First-principles data

| crystal | space group | functional | E_form [eV atom⁻¹] |
|---|---|---|---|
| NTi4 | No. 65 | DFT-LDA | -0.93 |